First-principles data

Al3 Ga2 N1 P4 [Cm] by PBE (remark: doubtful: it includes the strain energy of another functional's geometry) → E<sub>f</sub> -0.6 eV atom⁻¹
Cd3Zn2Te5 [Imm2] by SCAN (remark: doubtful: it includes the strain energy of another functional's geometry) → E<sub>f</sub> -0.5 eV atom⁻¹
Al1 Ga2 In1 O6 [R3] by PBEsol → E<sub>f</sub> -2.1 eV atom⁻¹
Al3 As4 B1 Ga4 N4 [P3m1] by WC (remark: doubtful: it includes the strain energy of another functional's geometry) → E<sub>f</sub> -0.3 eV atom⁻¹